First-principles data

Mo(C6H6)2* on Si-terminated tetragonal MoSi2(112) with Cl* preadsorbed at 6.1 nm⁻², A = 1.65 nm² by RPBE//rev-vdW-DF2 (remark: the same calculation in rev-vdW-DF2 missed its lab check on clean surfaces; the surface itself rearranges; includes a transfer of charge that depends on the cell, and is probably overstated; the search may have missed a lower arrangement of the layer; may include a further rebuilding of the surface) → E_ad (negative = bound) -0.43 eV, coverage-induced change in adsorption energy from the clean surface (positive if weaker) -0.61 eV
amorphous multicomponent oxide with In, Ga and Zn cations in a mole ratio of 1:1:4, Zn atom (bonded to 4 O; 3.78 Å from the defect) at an O vacancy with one H 3.4 Å away (charge -1; as H on metal; the missing O was bonded to 1 Ga and 2 Zn; the metals nearest to the vacant site are Zn at 1.6 Å, Zn at 1.7 Å, Zn at 2.1 Å, Zn at 2.2 Å and Zn at 3.3 Å) by DFT-r2SCAN (remark: not checked against measurements; a learned potential made the glass; it may ionize in a larger cell; metals trap two of the electrons, and in HSE06 such forms are almost never as stable as charge +1; includes a lasting rearrangement of the glass; without the cell's charged background, about 0.2 eV higher per unit of positive charge; with the core hole its sign may differ) → Zn 1s binding energy shift in the initial-state approximation, relative to the Zn mean in the pristine film -0.30 eV, defect-induced initial-state shift in the Zn 1s binding energy of the same atom -0.20 eV